Calculated properties

formula & space group & case & method & remark & total energy with respect to the P3m1 structure [meV atom⁻¹] \\
\hline
4H-SiC & No. 186 & started as P63mc (form 1) & TPSS & doubtful: it includes the strain energy of another functional's geometry & -588.9 \\